First-principles data

r2SCAN ΔSCF run on wurtzite BeO, complex formed by substitutional Li on the Be site and substitutional F on the O site, charge 0, atom: Li with 3 O at 1.79 to 1.80 Å and 1 F at 1.85 Å, part of the defect (remark: such values missed their lab check, which had only other elements) finished: ΔEB(Li 1s) relative to Li_Be (q = -1) = 1.34 eV, Li 1s initial-state CLS vs. Li_Be (q = -1) = 1.24 eV, final-state screening term in ΔEB(Li 1s) relative to Li_Be(q = -1) = 0.10 eV